Simulation summary

With r2SCAN, we obtain for Sb on Si's site in Si2N2O (space group Cmc21) (charge +1, atom: O with 1 Si at 1.66 Å and 1 Sb at 1.87 Å, 1.9 Å from the defect) an O Bader charge q (ground state) of -1.40 e and a defect-induced change in the Bader charge on oxygen of 0.24 e.